Formula	Space group	Theory	Result
PaUO$_{5}$	C2/c	DFT (r2SCAN)	average partial charge on protactinium by Bader partitioning 3.02 e; average partial charge on uranium by Bader partitioning 2.87 e; average partial charge on oxygen by Bader partitioning -1.18 e
Li$_{2}$ZrSe$_{3}$	C2/m	DFT (r2SCAN)	average partial charge on lithium by Bader partitioning 0.90 e; average partial charge on zirconium by Bader partitioning 2.08 e; average partial charge on selenium by Bader partitioning -1.30 e
SrCa$_{3}$Pd	Amm2	DFT (r2SCAN)	average partial charge on strontium by Bader partitioning 0.95 e; average partial charge on calcium by Bader partitioning 0.60 e; average partial charge on palladium by Bader partitioning -2.70 e
MnIn$_{3}$Br$_{5}$	I4/mcm	r2SCAN+U+rVV10	average partial charge on manganese by Bader partitioning 1.30 e; average partial charge on indium by Bader partitioning 0.74 e; average partial charge on bromine by Bader partitioning -0.70 e
Nb4Mn2Si5	Ibam	DFT (r2SCAN)	average partial charge on niobium by Bader partitioning 0.89 e; average partial charge on manganese by Bader partitioning 0.30 e; average partial charge on silicon by Bader partitioning -0.83 e
MnPt$_{5}$Bi	P4/mmm	DFT (r2SCAN)	average partial charge on manganese by Bader partitioning 1.15 e; average partial charge on platinum by Bader partitioning -0.39 e; average partial charge on bismuth by Bader partitioning 0.79 e
HoAgSn	P6$_{3}$mc	DFT (r2SCAN)	average partial charge on holmium by Bader partitioning 1.56 e; average partial charge on silver by Bader partitioning -0.78 e; average partial charge on tin by Bader partitioning -0.78 e
Tm2SiO5	P21/c	DFT (r2SCAN)	average partial charge on thulium by Bader partitioning 2.24 e; average partial charge on silicon by Bader partitioning 3.31 e; average partial charge on oxygen by Bader partitioning -1.56 e